Computed values

Ba2SrS3 [P-3m1], (10-10) surface, 11.4 Å film; DFT-PBEsol; conduction band minimum below the vacuum level: 2.37 eV